DFT results

Rb3AgTe (P63/m) by SevenNet-l3i5 (machine-learned potential) → Hill-averaged shear modulus G_H 2.61 GPa, modulus of elasticity (Hill average) 7.42 GPa, stiffness matrix element C11 16.77 GPa, stiffness matrix element C12 15.89 GPa, stiffness matrix element C13 10.14 GPa, stiffness matrix element C33 38.66 GPa